{"compound": "amorphous SiOCN with 11% H (modelled as Si40O40N18C10H14)", "system": "reaction Si-N + H2S → Si-SH + H-N of one molecule with one Si-N bond, at one 1.72 Å bond picked for a low transition state, with the attacked Si bonded to 1 O and 3 N, and the leaving N to 1 H and 2 Si at angles of 116° and 116° to the bond, with the molecule beside it, before it reacts", "method": "r2SCAN+rVV10", "remark": "the glass is a bond-switching model", "distance from the attacked Si to the leaving N [Å]": 1.73, "distance from the attacked Si to the molecule's S [Å]": 3.80, "distance from the molecule's S to the transferred H [Å]": 1.35, "distance from the leaving N to the transferred H [Å]": 2.31}
{"compound": "splitting of Zr(OH)2F-OZr(OH)3 (ZrO2 model cluster) at the Zr–O bond by H2O2 (its O–O bond remaining unbroken) under aqueous conditions", "system": "3 further explicit waters, etchant at 1 mol/L, a path on which the metal first binds the new group", "method": "ωB97M-V/SMD//B3LYP-D4", "remark": "this method missed its lab check; includes the metal's uptake of water; the metal may hold too few waters; forms with a further bridge, which can be much lower, were left out", "electronic energy of the reactant complex relative to the separated reactants [kJ/mol]": -142.9, "electronic energy of the first transition state relative to the separated reactants (Zr-O forms) [kJ/mol]": -135.0, "electronic energy of the first intermediate relative to the separated reactants (with the bond whole and a new group other than water on the metal) [kJ/mol]": -154.7, "electronic energy of the second transition state relative to the separated reactants (H transfer) [kJ/mol]": -141.0, "electronic energy of the third transition state relative to the separated reactants (H transfer) [kJ/mol]": -169.0}
{"compound": "bare β-Si3N4(0001)", "system": "reaction SiH(NMe2)3 → SiH(NMe2)2* + NMe2* (dissociative adsorption), 1.50 nm² cell", "method": "r2SCAN+rVV10", "length of the new Si-N bond in the product (shorter of two) [Å]": 1.72, "length of the new Si-N bond in the product (longer of two) [Å]": 1.83}
{"compound": "P21/c monoclinic phase of ZrO2 with Ba dopants on 6.25% of cation sites and Nb co-dopants on 12.5%", "system": "stress-free, one quasi-random Zr26Nb4Ba2O64 cell", "method": "DFT-HSE06", "remark": "not checked against measurements; the monoclinic phase is strongly distorted", "mean optical permittivity": 4.57}
{"compound": "α-cristobalite SiO2(101) with a single-silanol surface concentration of 4.9 × 10¹⁴ cm⁻²", "system": "reaction O-WF4(OH)* + H2O → O-WF3(OH)2* + HF (co-reactant's ligand exchange; following O-H* + WF6 → O-WF5* + HF and then O-WF5* + H2O → O-WF4(OH)* + HF; the grafted W is bonded to one O of the surface), 1.63 nm² cell", "method": "r2SCAN+rVV10", "length of the new W-O bond in the product [Å]": 1.96}
{"compound": "(0001)-oriented LaF3 surface", "system": "ligand transfer F* + BCl3 → Cl* + BFCl2, which hands Cl to a top La atom (originally bonded to 9 F; already with 1 Cl in place of as many F), 1.33 nm² cell", "method": "r2SCAN+rVV10", "remark": "not checked against measurements; other bonds change too", "reaction energy (from the most strongly bound state found to the separated products) [eV]": 1.27}
{"compound": "rutile TiO2", "system": "Mo_Ti defect, charge -1, spin 3/2, about D2h symmetry, nucleus: Mo with 6 O at 2.05 to 2.06 Å, part of the defect and with the most spin", "method": "DFT-HSE06", "remark": "transition-metal guests' couplings missed their lab check; the orbital term is left out, and may be large", "principal ⁹⁵Mo hyperfine value (smallest in size) [MHz]": 77.0, "principal ⁹⁵Mo hyperfine value (middle in size) [MHz]": 77.9, "principal ⁹⁵Mo hyperfine value (largest in size) [MHz]": 80.9, "core-polarization part of the isotropic ⁹⁵Mo hyperfine coupling [MHz]": 15.3}
{"compound": "amorphous 2:3:1 indium-gallium-zinc oxide", "system": "O atom (bonded to 1 In and 2 Ga; 2.77 Å from the defect) at an O vacancy with one H 2.9 Å away (charge -1; as H on metal; the missing O was bonded to 1 In and 2 Ga; the metals nearest to the vacant site are Ga at 1.4 Å, Ga at 1.6 Å, In at 2.2 Å, Ga at 2.8 Å and Ga at 3.5 Å)", "method": "LAK on r2SCAN geometries", "remark": "such values missed their lab check; a learned potential made the glass; metals trap two of the electrons, and in HSE06 such forms are almost never as stable as charge +1", "quadrupole coupling C_Q of ¹⁷O [MHz]": 4.53}
{"compound": "bare silver (111) substrate", "system": "band of the antisymmetric Ag-N stretch of N bonded to two Ag and two C (mixed with the torsion of CH3 bonded to N; skeletal bend at N bonded to two Ag and two C; one mode per cell) at the reacting site after the step SiMe3(NMe2) → SiMe3* + NMe2*, 1.2 nm² cell", "method": "DFT-PBEsol", "remark": "not checked against measurements; the product may have lower forms", "infrared intensity (per cell, field normal to the surface) [km/mol]": 0.0}
{"compound": "the reaction SiCl4* → SiCl3* + Cl* on Ru/Si-terminated CsCl-type RuSi(110) precovered with 6.2 Cl per nm²", "system": "0.97 nm² cell", "method": "harmonic transition-state theory on optB88-vdW//rev-vdW-DF2", "remark": "the same calculation in rev-vdW-DF2 missed its lab check on clean surfaces' barriers; the search may have missed a lower arrangement of the layer; may be too fast, as any rise to the separated fragments isn't counted; DFT didn't follow the whole path", "log10 of the forward rate constant in s⁻¹ (200 °C)": -4.7, "log10 of the forward rate constant in s⁻¹ (300 °C)": -1.9, "log10 of the forward rate constant in s⁻¹ (400 °C)": 0.2, "log10 of the reaction probability per collision from the gas (300 °C, if the layer doesn't block it)": -14.0}
{"compound": "monoclinic Ga2O3", "system": "Be_Ga–Li_i center, charge 0, on the Ga site with 4 O at 1.84 to 1.87 Å, atom: Be with 3 O at 1.55 to 1.59 Å and 1 Li at 2.27 Å, part of the defect", "method": "HSE06 ΔSCF on r2SCAN geometries", "remark": "such values missed their lab check, which had only other elements", "core-level Be 1s binding-energy shift (relative to Be on Ga's site at charge -1) [eV]": 0.52}
{"compound": "w-AlN", "system": "Be_Al–H_i center, charge 0, atom: N with 1 Be at 1.72 Å and 3 Al at 1.89 Å, 1.7 Å from the defect", "method": "PBEsol ΔSCF on r2SCAN geometries", "remark": "such values missed their lab check", "core-level N 1s binding-energy shift (relative to the perfect crystal) [eV]": -0.18}
{"compound": "single Pb atom on freestanding 1H-MoSe2 monolayer with two adjacent Se column vacancies (four Se atoms missing)", "method": "r2SCAN+rVV10", "remark": "not checked against measurements; leaving the opening costs more", "barrier to pass through the sheet from where it lands [eV]": 1.94}
{"compound": "Se-substituted AlP (F-43m, P-site dopant fraction 6.25%, dopant concentration 1.5×10²¹ cm⁻³)", "system": "periodic array of neutral dopants, at the undoped r2SCAN lattice, no spin-orbit coupling", "method": "HSE06 on r2SCAN geometries", "remark": "this method missed its lab check", "optical effective mass (undoped host with as many electrons in rigid bands) [m_e]": 0.444, "unscreened plasma energy (undoped host with as many electrons in rigid bands) [eV]": 2.17}
{"compound": "the third transition state in the aqueous cleavage of the Si-N bond of SiF3-NHSi(NH2)3 (a cluster model of silicon nitride) by H3PO4", "system": "3 further explicit waters, etchant at 1 mol/L, associative path; at this point: Si-N breaks", "method": "ωB97M-V/SMD//B3LYP-D4", "Si-N Wiberg bond order (bond to the leaving group)": 0.10, "intrinsic atomic orbital charge on the central Si [e]": 2.10, "intrinsic atomic orbital charge on the leaving N [e]": -1.02}
{"compound": "diamond-cubic Ge", "space_group": "Fd-3m", "system": "Hg on Ge's site, at the measured lattice, charge 0, spin 1, about C3v symmetry, nucleus: Ge with 4 Ge at 2.43 to 2.46 Å, 3.99 Å from the atom with the most spin, mean of 3 alike", "method": "r2SCAN on HSE06 geometries", "remark": "the ground state is unsure; probably depends on the cell's size; sensitive to the k-mesh; the isotropic part lacks core polarization", "isotropic ⁷³Ge hyperfine coupling a [MHz]": -1.28, "axial ⁷³Ge hyperfine coupling b (A∥ = a + 2b) [MHz]": -0.48}